DFT results

Compound; System; Method; Remark; Result
aminated monoclinic HfO2(001), with 3.8 bridging NH2 and 3.8 bridging OH per nm²; etch step *Hf + *OH + HBr(g) → *Hf-Br + H2O(g) (HBr turning OH into H2O), 1.06 nm² cell; ωB97M-V//r2SCAN+rVV10; "not checked against measurements; other bonds change too; the surface is metastable, as it has a lower form"; "ΔE_rxn (separated reactants → separated products) 0.79 eV; ΔE from separated reactants to adsorbed products, prior to desorption -1.56 eV; product desorption energy 2.35 eV"
on Ni(111), the step Ni(cyclo-CCHCHCHCH)(NO)(a) → Ni(NO)(a) + cyclo-CCHCHCHCH(a); -; optB88-vdW//rev-vdW-DF2; "this method puts whole depositions too far uphill; a ligand is bound by another atom than usual"; reaction energy at infinite separation of the adsorbed species 1.11 eV
reaction Ru(C2H5)(Cp)* → Ru(C2H5)* + (Cp)* on Ru(10-11); -; r2SCAN+rVV10//rev-vdW-DF2; this method puts whole depositions too far uphill; reaction energy at infinite separation of the adsorbed species -0.73 eV
Al(CH3CH(CH2)CH3)Cl* → AlCl* + CH3CH(CH2)CH3* on the Al-terminated RuAl(100) surface; -; r2SCAN+rVV10//rev-vdW-DF2; this method puts whole depositions too far uphill; reaction energy at infinite separation of the adsorbed species 0.66 eV
bare TiN(100); "reaction HfCl4 → HfCl3* + Cl* at a full inhibitor layer of pyridine (bound by pyridine → C5H4N* + ½ H2; 4.5 per nm²), less one molecule per cell,, 1.78 nm² cell"; optB88-vdW//r2SCAN+rVV10; "not checked against measurements; other bonds change too"; reaction energy to the adsorbed products, relative to the separated reactants -0.74 eV
α-cristobalite SiO2(101) terminated by 4.9 non-geminal single silanol groups per nm²; "reaction O-Sn(NMe2)3* + OH → O-Sn(NMe2)2(NMeCH2)* + H2O (hydrogen abstraction by a radical; following O-H* + Sn(NMe2)4 → O-Sn(NMe2)3* + HNMe2; the grafted Sn is bonded to one O of the surface), 1.63 nm² surface cell"; rev-vdW-DF2//r2SCAN+rVV10; not checked against measurements; "ΔE_rxn from the separated reactants to the separated products -1.42 eV; reaction energy from separated reactants to separated products, best site found -1.93 eV; energy of the adsorbed products relative to the separated reactants, before desorption -1.90 eV; desorption energy of the gaseous product 0.48 eV"
amorphous Al2O3 with 7.2×10¹⁴ OH/cm²; "reaction O-[C3H9Si]* + GaMe3 → O-GaMe2* + [C3H9Si]Me (GaMe3 = trimethylgallium) at a full inhibitor layer of (dimethylamino)trimethylsilane (bound by SiMe3(NMe2) + H* → SiC3H9* + C2H7N; 2.7 per nm²), less one molecule per cell,, 1.11 nm² supercell"; rev-vdW-DF2//r2SCAN+rVV10; "not checked against measurements; one patch of a glass that a learned potential made; the slab has a lower form"; "reaction energy to the adsorbed products, relative to the separated reactants 0.08 eV; ΔE_rxn (separated reactants → separated products) 0.54 eV"
Mo(PF3)5* → Mo(PF3)4* + PF3* on Si-terminated tetragonal MoSi2(112); -; rev-vdW-DF2; "this method puts whole depositions too far uphill; the surface itself rearranges"; reaction energy at infinite separation of the adsorbed species -0.02 eV
AlCl3F* → AlCl3* + F* on Al/Ir-terminated IrAl(110); -; optB88-vdW//rev-vdW-DF2; this method puts whole depositions too far uphill; reaction energy at infinite separation of the adsorbed species 0.28 eV
the reaction NH2NH* → NH2N* + H* on Mo(110); -; r2SCAN+rVV10//rev-vdW-DF2; not checked against measurements; reaction energy at infinite separation of the adsorbed species -0.73 eV
clean Cu(111); "reaction [I]* + Hf(NMe2)4 → NMe2* + [I]Hf(NMe2)3 (Hf(NMe2)4 = tetrakis(dimethylamido)hafnium) at a full inhibitor layer of iodoethane (bound by EtI → C2H5* + I*; 2.7 per nm²), 1.48 nm² supercell"; optB88-vdW//r2SCAN+rVV10; not checked against measurements; ΔE_rxn (separated reactants → separated products) 0.73 eV
splitting of surface-bound C2H2 into 2 surface-bound CH fragments on iridium(111) with a pre-existing silicon coverage of 16.5 atoms per nm²; surface cell area 1.03 nm²; RPBE//rev-vdW-DF2; "not checked against measurements; the surface itself rearranges; the layer rearranges into a lower form than its reference; the layer has a lower arrangement that the search missed; the layer is metastable"; reaction energy at infinite separation of the adsorbed species -1.00 eV
hydrogenated amorphous silicon, with 10% H (modelled as H12Si108); reaction Si-Si + HF → Si-F + H-Si of one molecule with one Si-Si bond, mean over 2 typical bonds; r2SCAN+rVV10; "this method missed its lab check on reaction energies; a learned potential made the glass; some cells of the glass have a lower form; many such bonds gave no path"; reaction energy ΔE referenced to the isolated molecule and the bare glass, negative if favorable -0.18 eV
W(C2H5)F2* dissociation into WF2* and C2H5* on W(110); -; rev-vdW-DF2; this method puts whole depositions too far uphill; reaction energy at infinite separation of the adsorbed species -0.37 eV
ALD surface step H2O* + Cl* → HCl* + OH* on Rh(111) with 6.0 nm⁻² of preadsorbed Cl; surface cell area 1.01 nm²; optB88-vdW//rev-vdW-DF2; not checked against measurements; reaction energy at infinite separation of the adsorbed species 1.23 eV
F-terminated m-ZrO2(-111) (18.0 F nm⁻²); ligand transfer F* + TiCl4 → Cl* + TiFCl3, which hands Cl to a top Zr atom (originally bonded to 5 F and 3 O), 1.33 nm² surface cell; r2SCAN+rVV10; "not checked against measurements; other bonds change too; the product has a lower form; the starting site has a lower form; the surface is metastable, as it has a lower form"; "ΔE_rxn (separated reactants → separated products) 0.99 eV; product desorption energy 1.48 eV"
SiH2* → SiH* + H* step on the Ni-terminated δ-Ni2Si(100) slab (axes b < a < c); -; r2SCAN+rVV10//rev-vdW-DF2; not checked against measurements; reaction energy at infinite separation of the adsorbed species 0.02 eV
wurtzite-type CoO(0001) surface with a bridging OH coverage of 5.7 nm⁻² (model of the native oxide of Co); "reaction [C6H6N]* + Hf(NMe2)4 → NMe2* + [C6H6N]Hf(NMe2)3 (Hf(NMe2)4 = tetrakis(dimethylamido)hafnium) at a full inhibitor layer of aniline (bound by aniline + OH* → C6H6N* + H2O; 3.6 per nm²), less one molecule per cell,, 1.40 nm² supercell"; rev-vdW-DF2//r2SCAN+rVV10; "not checked against measurements; in the adsorbed product the ligand only bridges to the surface; this method nearly closes the oxide's gap"; reaction energy to the adsorbed products, relative to the separated reactants -0.68 eV
HfAl2O5 in the amorphous state; reaction Hf-O + H2O → Hf-OH + H-O of one molecule with one Hf-O bond, lowest value found among bonds of this type; r2SCAN on r2SCAN+rVV10 geometries; "the same calculation in r2SCAN+rVV10 missed its lab check on reaction energies; a learned potential made the glass; the search is unsure in glasses with a metal; the attacked bond doesn't fully break"; reaction energy ΔE referenced to the isolated molecule and the bare glass, negative if favorable -1.20 eV
reaction AlCpCl2* → AlCl2* + (Cp)* on Al-terminated Al3Ti(110); -; RPBE//rev-vdW-DF2; this method puts whole depositions too far uphill; reaction energy at infinite separation of the adsorbed species 0.07 eV
Nb(110) whose terrace holds 3.3 Cl atoms per nm²; etch step *NbCl2 + *Cl → NbCl3(g) (the Nb is an adatom, and takes Cl from the terrace), 1.23 nm² surface cell; r2SCAN+rVV10; not checked against measurements; "energy of reaction to the adsorbed products, desorption energy not included 0.54 eV; reaction energy to the adsorbed product in its lowest form found 0.32 eV"
CH3CH(CH)NC(CH3)NCH(CH3)CH3* + O* → CH3CH(CH)NC(CH3)NCH(CH2)CH3* + OH* step on the (0001) surface of Co; -; rev-vdW-DF2; not checked against measurements; reaction energy at infinite separation of the adsorbed species 0.25 eV
dissociation of SiHBr2* into SiHBr* and Br* on the Si-terminated TiSi(210) surface (lattice parameters b < c < a); -; RPBE//rev-vdW-DF2; not checked against measurements; reaction energy at infinite separation of the adsorbed species -0.07 eV
otherwise clean Si(001)-2×1; "reaction SiHCl* → Si* + HCl(g) (elimination from an adsorbed fragment; the group's Cl leaves with one of its own H atoms) bridging neighbouring atoms of two dimers in one row (Si and Si), 2.36 nm² cell"; r2SCAN+rVV10; "not checked against measurements; a state with two lone dangling bonds may have a lower, spin-polarized form"; reaction energy to the separated products 2.11 eV